Within LAK, GaAl5Sb4As2 [Pm] (remark: doubtful: it includes the strain energy of another functional's geometry) is found to have a GaAl5As6–GaAl5Sb6 mixing energy (Pmm2 endmembers as reference) of 23.88 meV atom⁻¹.